Computed values

Calculations on gaseous MoO(acac) (name: (acetylacetonato)oxomolybdenum) with r²SCAN-D4//ωB97X-D3(BJ) (remark: not checked against measurements) yield an anion vertical detachment energy of 1.02 eV.
Calculations on an isolated pair of neutral La and Bi atoms (lowest electronic state found, the interaction energy over the bare nuclei's repulsion) with scalar-relativistic r²SCAN (remark: not checked against measurements) yield a screening function φ(0.4 Å) of 0.0571, a screening function φ(0.45 Å) of 0.0453, a screening function φ(0.5 Å) of 0.0366, a screening function φ(0.6 Å) of 0.0241, a screening function φ(0.7 Å) of 0.0163 and a screening function φ(0.8 Å) of 0.0115.
With GGA-PBEsol, we obtain for the band of the torsion of OH bonded to Hf (mixed with the bend of OH bonded to Hf; the higher in wavenumber of 2 such; one mode per cell) at the reacting site after the step O-H* + HfI4 → O-HfI3* + HI on hydroxylated m-HfO$_2$($\bar{1}$11) (2.3 terminal OH and 2.3 μ-OH per nm²) (slab model with a cell area of 1.3 nm²) (remark: not checked against measurements; the product may have lower forms; rough, from few k-points) an infrared intensity per cell, sum of the two in-plane polarizations of 35 km/mol.
With r²SCAN+rVV10, we obtain for a Cl atom (in Cl3Hf; bonded to Hf; Cl-Hf 2.34 Å) of the adsorbed product of the step O-H* + HfCl4 → O-HfCl3* + HCl on hydroxylated anatase TiO2(001), with 4.7 terminal OH per nm² (coverage 0.78 per nm²) (remark: the real surface's full reconstruction is left out; the product may have lower forms) a z coordinate relative to the highest non-hydrogen atom of the slab without adsorbate of 2.5 Å.
Calculations on a single gas-phase pair of neutral C and Cr atoms (lowest electronic state found, relative to the separated-atom limit) with scalar-relativistic MP2 (remark: not checked against measurements) yield an interatomic potential at 1.4 Å of -2.632 eV.
Calculations on gaseous SiH2(NEt2) (name: (diethylamido)dihydridosilicon) with ωB97M-V//ωB97X-D3(BJ) (remark: not checked against measurements) yield an IP_vert of 6.84 eV, an AIE of 6.04 eV, a vertical electron affinity of 0.39 eV, an EA_adiab of 1.18 eV and an anion vertical detachment energy of 1.98 eV.
Calculations on the reaction N-H* + HfCp(NMe2)3 → N-Hf(C5H5)(NMe2)2* + HNMe2 (HfCp(NMe2)3 = (cyclopentadienyl)tris(dimethylamido)hafnium) at a full inhibitor layer of trichloro(propyl)silane (bound by Si(nPr)Cl3 + H* → SiC3H7Cl2* + HCl; 2.6 per nm²) on a-Si$_3$N$_4$ with 4.3 NH$_2$/nm² and 4.3 NH/nm² (1.16 nm² periodic slab model) with r²SCAN+rVV10 (remark: not checked against measurements; from a constrained structure, not a true saddle; its edge-sharing tetrahedra may be unusually reactive; one patch of a glass that a learned potential made; the slab has a lower form) yield a ΔE‡ relative to the separated reactants of 2.64 eV, a transition-state energy relative to the adsorbed state of 3.43 eV and an inhibitor-induced shift in transition-state energy (inhibited minus uninhibited surface, each at its best site) of 3.12 eV.
With PBEsol on HSE06 geometries, we obtain for $\mathrm{Pt_{Ga}}$ in ZnGaInO$_4$ (space group P2/m, monoclinic) (row-ordered Ga/Zn, q = +2, S = 1/2, approximately C1 symmetry) a total net spin on gallium atoms of 0.02 electrons, a total net spin on indium atoms of 0.00 electrons, a total net spin on oxygen atoms of 0.56 electrons, a total net spin on platinum atoms of 0.39 electrons and a total net spin on zinc atoms of 0.04 electrons.
With optB88-vdW//rev-vdW-DF2, we obtain for the reaction Rh(acac)(CO)2* → Rh(acac)(CO)* + CO* on Rh(111) precovered with 10.2 H per nm² (1.57 nm² cell, acac: acetylacetonate) (remark: the same calculation in rev-vdW-DF2 missed its lab check on clean surfaces' barriers) a transition-state energy relative to the adsorbed reactant of 0.30 eV, a transition-state level on the energy profile, with the gas-phase reactant as zero of -2.66 eV and a change in transition-state energy from the clean surface, with both energies relative to the gas of 0.36 eV.
With r²SCAN-D4//ωB97X-D3(BJ), we obtain for the gas-phase dissociative electron attachment e⁻ + Ru(acac)(cod) → Ru(acac)⁻ + cod (acac: acetylacetonato, cod: 1,5-cyclooctadiene) (remark: not checked against measurements) a 0 K thermochemical limit for the reaction of 3.39 eV.
With harmonic transition-state theory on rev-vdW-DF2, we obtain for SiI$_2$N(C(CH$_3$)(NCH$_3$))(CH$_3$)* → Me-amd* + SiI$_2$* on the Si-terminated CoSi$_2$(111) surface (Me-amd: N,N'-dimethylacetamidinate) (remark: this method missed its lab check on barriers) a base-10 logarithm of the forward reaction rate constant in s⁻¹ at 200 °C of 5.6, a base-10 logarithm of the forward reaction rate constant in s⁻¹ at 300 °C of 6.8, a base-10 logarithm of the forward reaction rate constant in s⁻¹ at 400 °C of 7.6 and a log₁₀(k_−1/s⁻¹), reverse step, per site with θ = 1 for each reacting adsorbate, T = 300 °C of 8.0.
With r²SCAN-D4//ωB97X-D3(BJ), we obtain for the gas-phase ion-pair formation e⁻ + SiH2(SH) → SiH(SH)⁺ + H⁻ + e⁻ (remark: not checked against measurements) a 0 K thermochemical limit for the reaction of 10.40 eV.
With scalar-relativistic MP2, we obtain for a single gas-phase pair of neutral Cl and Pd atoms (lowest electronic state found, head-on collision, vs. center-of-mass energy) (remark: not checked against measurements) a distance of closest approach at 1000 eV of 0.562 Å and a distance of closest approach at 3000 eV of 0.3838 Å.
With ωB97X-D3(BJ), we obtain for gaseous HfCpCl2 a permanent electric dipole moment (μ) of 3.55 D.
With transition-state theory on HSE06-D3(BJ)//r²SCAN+rVV10, we obtain for the reaction Si3H8(g) + H* → SiH3* + Si2H6(g) (exchange with a surface group; the molecule's Si atom gives one of its own H atoms to the leaving group, and takes the surface's) at a surface Si atom on H-terminated Si$_{0.5}$Ge$_{0.5}$(001)-(2×1), pseudomorphically strained to Si (−2.0%) (2.36 nm² simulation cell) (remark: not checked against measurements; a higher saddle may lie on the way; one random arrangement of the alloy) a log10 of the rate in s⁻¹ per unoccupied site for gas-phase reactant at 1 Torr crossing the barrier at 400 °C of -9.4, a log10 of the rate in s⁻¹ per unoccupied site for gas-phase reactant at 1 Torr crossing the barrier at 600 °C of -6.9, a log10 of the rate in s⁻¹ per unoccupied site for gas-phase reactant at 1 Torr crossing the barrier at 800 °C of -5.3, a log10 of the rate in s⁻¹ per unoccupied site for gas-phase reactant at 1 Torr crossing the barrier at 1000 °C of -4.1, a log10 k$_{ads}$→TS (k in s⁻¹) at 400 °C of -2.3 and a log10 k$_{ads}$→TS (k in s⁻¹) at 600 °C of 1.2.
With r²SCAN with HSE06 band edges, we obtain for $\mathrm{Ru_{Y}}$ in yttrium aluminum garnet (Al$_5$Y$_3$O$_{12}$) (using elemental reference phases for the atomic chemical potentials) (remark: not checked against measurements) an E$_{form}$ (E$_F$ at midgap) of 9.59 eV and a defect charge state q (E$_F$ at midgap) of 0.00 e.
Calculations on a C atom (bonded to 3 H and C; one of 2 alike) of intact adsorbed iPrOH on bare Mo(110) (coverage 0.89 per nm²) with r²SCAN on r²SCAN+rVV10 geometries (remark: the hole is probably overscreened in this small cell) yield a Bader charge on core-ionised C, counting the hole's positive charge of -1.12 e and an adsorbate Bader electron gain in the core-hole state (overstates charge transfer) of 0.38.
With ωB97M-V//ωB97X-D3(BJ), we obtain for the gas-phase dissociation InMe(Me-amd)⁺ → In(Me-amd) + CH3⁺ (Me-amd: N,N'-dimethylacetamidinato) (remark: not checked against measurements) a ΔE of dissociation at 0 K of 5.30 eV.
With rev-vdW-DF2, we obtain for the dissociation of adsorbed BH$_2$Cl into adsorbed BHCl and H on Ni(111) (remark: not checked against measurements) a reaction energy for separately adsorbed reactants and products of -0.27 eV.
With ωB97M-V/SMD//B3LYP-D4, we obtain for the first transition state in the aqueous cleavage of the Si-O bond of Si(OSiH3)(OH)2-OSiH3 (a cluster model of SiO2) by two HF (3 further explicit waters, etchant at 1 mol/L, its parts already together, associative path; at this point: Si-F forms and H transfer) a Wiberg bond index (WBI) for the Si-O bond to the departing group of 0.61, a q$_{IAO}$(central Si) of 1.90 e, an intrinsic atomic orbital (IAO) charge of the departing oxygen of -1.01 e and a Wiberg bond order of the Si–F bond being formed of 0.24.
Calculations on (CH$_3$)$_3$CNH$_2$ on the mixed nitrogen/titanium-terminated TiN (100) surface with optB88-vdW//rev-vdW-DF2 (remark: the same calculation in rev-vdW-DF2 missed its lab check) yield an adsorption energy (negative values indicate binding) of -1.19 eV and an E$_f$ [CH$_4$(g)/NH$_3$(g)/H$_2$(g) reference] of 1.41 eV.
With PBEsol at r²SCAN's lattice, we obtain for interstitial C next to interstitial H in diamond cubic Si (space group Fd-3m) (charge +1, Cs symmetry, local vibrational mode: the 3rd highest of 7, a bend or wag of H across its bond to C) a vibrational wavenumber in the harmonic approximation using a cell with 64 sites and a single k point of 891 cm^-1.
Calculations on gaseous MoCl4(OiPr)⁻ (triplet, anion of: tetrachloro(isopropoxo)molybdenum) with ωB97X-D3(BJ) yield a shortest centre–ligand Mo–Cl bond distance of 2.294 Å, a longest Mo(center)–Cl(ligand) distance of 2.415 Å, a d(Mo–O) of 1.845 Å, a smallest Cl–Mo–Cl valence angle of 88 °, a largest Cl–Mo–Cl bond angle of 178 ° and a min ∠Cl-Mo-O of 90 °.
With DD-r²SCAN, we obtain for $\mathrm{Cu_{Si}}$ in 4H-SiC (h configuration on the Si sublattice, M(q = -1) = 2 μ_B, M(q = -2) = 1 μ_B) (remark: such barriers missed their lab check, and real ones can be far lower) an E$_b$ (Marcus), electron capture, q = -1 of 1.23 eV.
With optB88-vdW//rev-vdW-DF2, we obtain for the decomposition of surface-bound Al(C2H5)Cl2 to surface-bound AlCl2 and C2H5 on aluminum-terminated RuAl(100) (remark: the same calculation in rev-vdW-DF2 missed its lab check) a transition-state energy relative to the adsorbed reactant of 0.98 eV and a transition-state level on the energy profile, with the gas-phase reactant as zero of -1.36 eV.
With HSE06 on r²SCAN geometries, we obtain for a Ga atom (bonded to 5 O; 3.58 Å from the defect) at interstitial H (charge -1; as H on metal; nearest metals Ga at 1.6 Å, Ga at 1.9 Å, Ga at 2.6 Å, Zn at 2.7 Å and Zn at 3.2 Å) in amorphous oxide of Ga and Zn in the atomic ratio 2:1 (remark: such values missed their lab check; a learned potential made the glass; usually not the lowest form at this charge) a nuclear quadrupole coupling constant C_Q of ⁷¹Ga of 16.2 MHz.
Calculations on the reactant complex of the gas-phase reaction MoH2Cp2 + Si(OH)(OSiH3)3 → MoH(OSi(OSiH3)3)Cp2 + H2 (singlet; second reactant: a molecular model of a lone silanol; surface modeled: silica) with ωB97X-D3(BJ) yield a S$_{rel}$ (298 K, 1 bar, separated reactants as zero) of -193.0 J/(mol K) and a Hirshfeld group charge Q of the atoms originating from the first reactant of 0.14 e.
Calculations on $\mathrm{Al_{i}}$ in Al$_3$Ru$_2$ (space group I4/mmm, tetragonal) with RPBE (remark: the same calculation in r2SCAN missed its lab check on diffusion in compounds; a lower path may exist; uses lower magnetic states in which it wasn't relaxed) yield a migration energy along the c axis of 1.74 eV and an E$_a$ of diffusion along [001], formation energy included, stoichiometric material at 300 °C of 6.57 eV.
With HSE06, we obtain for V_O near the a-SiO$_2$/a-InGaZnO$_4$ interface, model 2 (site in the amorphous InGaZnO$_4$ film, 2.1 Å off interface 2, bonds to 1 gallium, 2 indium and 1 zinc) (remark: one site in one model; shallow levels aren't counted; a lower structure may be missing) a thermodynamically stable charge state for all Fermi levels in the gap of amorphous InGaZnO$_4$ of 2 e.
With transition-state theory on r²SCAN+rVV10, we obtain for the reaction Si-CH3 + H2S → Si-SH + CH4 of one molecule with one Si-CH3 bond in carbon-doped oxide (SiCOH) with two CH3 for every three Si (amorphous Si$_{27}$C$_{18}$O$_{45}$H$_{54}$ model) (attack on Si bonded to 3 O and 1 C, cleaving one 1.84 Å bond to C that carries 3 H and 1 Si, at 110°, 111° and 111° to that bond, site chosen for low product energy) (remark: not checked against measurements; the glass is a bond-switching model; no tunnelling or back reaction) a log10 of the frequency factor in s⁻¹ at 900 °C, zero-point term included of 10.8.
Calculations on a TiI2 adsorbate on γ-phase TiAl(110) with Al termination with rev-vdW-DF2 yield a nearest-neighbour distance from adsorbate Ti to surface Ti of 2.62 Å, a nearest-neighbour Ti_ads–Al_surf distance of 2.82 Å, a nearest-neighbour I_ads–Al_surf distance of 2.88 Å and a r(Ti–I) within the adsorbate of 2.71 Å.
Calculations on the gas-phase dissociative electron attachment e⁻ + NbO(OMe)3 → Nb(OMe)3 + O⁻ with ωB97M-V//ωB97X-D3(BJ) (remark: not checked against measurements) yield a 0 K thermochemical limit for the reaction of 6.03 eV.